First-principles data

transition state of the gas-phase ligand exchange SiH3N(CH3)2 + Si(CH3)3(N(CH3)2) → SiH2(N(CH3)2)2 + SiH(CH3)3, on the singlet potential energy surface
functional: ωB97X-D3(BJ)
imag. freq. (abs. value): 153 cm-1
length of the additional Si–Si bond between the two reactants: 2.88 Å
silicon–silicon Mayer bond order for the additional bond joining the two reactants: 0.16
Hirshfeld group charge Q of the atoms originating from the first reactant: -0.05 e